First-principles data

We ran rev-vdW-DF2 on Mo(CO)6 on the bare tantalum (110) surface (molecular adsorbate, areal density 0.81 nm⁻²) and found that its shortest bond from adsorbate Mo to surface Ta is 2.77 Å.
When MoF6 adsorbed on θ-TaN(0001), with a full layer of NH in the places of the next N (coverage 1.12 per nm², intact) is calculated with rev-vdW-DF2 (remark: an idealized termination; a bond of the surface opens), the shortest bond from adsorbate Mo to surface Ta is 2.66 Å.